TiHf3C2S2 [P-3m1, trigonal], 5% unlike-species pairs, P-3m1 ordering
functional: DFT-r2SCAN
density ρ: 9.789 g/cm3
average nearest-neighbor distance: 2.345 Å
cell length a: 3.339 Å
cell parameter along the c axis: 23.60 Å

CrPt6In [P4/mmm]
functional: DFT-PBEsol
remark: doubtful
MAE (positive for easy axis): -0.017 meV atom⁻¹
uniaxial magnetocrystalline anisotropy constant Ku (positive for easy axis): -0.185 MJ/m³

Ga5Ni2Pt2Ru [P4mm, tetragonal]
functional: DFT-HSE06
computed VBM–CBM gap: 0.00 eV

VNb7 [P4/mmm]
functional: DFT-PBEsol
remark: without LO-TO splitting
highest optical phonon frequency at Γ: 228 cm^-1

CuPd2Pt3 [P-3m1, trigonal], 3 GPa
functional: mBEEF
density of states within about 0.2 eV of the Fermi energy: 1.342 states/eV per atom

TaNbWS6 [Cm]
functional: r²SCAN+D3(BJ)
density ρ: 6.206 g/cm3
average nearest-neighbor distance: 2.417 Å
cell length a: 12.24 Å
b-axis length: 3.347 Å
cell parameter along the c axis: 9.759 Å
β (conventional cell): 119.5 deg

CsKNa2Mg4As4 [I4mm]
functional: DFT-HSE06
density ρ: 3.099 g/cm3
average nearest-neighbor distance: 2.919 Å
cell length a: 6.308 Å
cell parameter along the c axis: 16.56 Å
average distance from the As site to its 4 nearest neighbors: 2.701 Å

AlCuMg2Te4 [I-42m, tetragonal]
functional: DD-r²SCANH
computed minimum direct band gap: 2.728 eV

NbSnPtS6 [P3m1]
functional: DFT-HSE06
remark: doubtful: it includes the strain energy of another functional's geometry
enthalpy of formation: -0.61 eV atom⁻¹

Ga4NiCo2Y [R-3m, rhombohedral], uniaxial [0001] strain of -1.5%, laterally clamped
functional: HISS
density of states within about 0.2 eV of the Fermi energy: 0.337 states/eV per atom

C14H6Mn2O6 [P-1, triclinic]
functional: PBEsol+DMFT
largest long-lived d-shell local moment in the paramagnetic state: 0.057 Bohr magnetons
max. d-shell μ_inst: 1.642 Bohr magnetons

CdNiLa2O6 [R-3, rhombohedral], 57% unlike-species pairs, R-3 ordering
functional: PET-MAD-S 1.6+D3(BJ) (machine-learned potential)
cell volume per atom: 12.4 Å³ per atom